First-principles data

According to hybrid DFT (HSE06), monoclinic hemisodium phosphate (Na(H₃PO₄)(H₂PO₄)) (space group P2₁/c) has a computed minimum vertical gap between the valence and conduction bands of 7.57 eV and a computed band gap in the presence of spin-orbit coupling of 7.57 eV.